crystal; symmetry; method; magnetic moment [μB per atom]
Ba3P2F4; C222, orthorhombic; r2SCANh; 0.00